DFT results

1. a-As2Se3, reaction As-As + HCl → As-Cl + H-As of one molecule with one As-As bond, at one 2.5 Å bond picked as typical, with the attacked As bonded to 2 Se and 1 As, and the leaving As to 2 Se and 1 As at angles of 89° and 101° to the bond, with the molecule beside it, before it reacts: r2SCAN+rVV10 (remark: a learned potential made the glass) distance from the attacked As to the leaving As 2.49 Å, distance from the attacked As to the molecule's Cl 3.70 Å, distance from the molecule's Cl to the transferred H 1.36 Å, distance from the leaving As to the transferred H 5.02 Å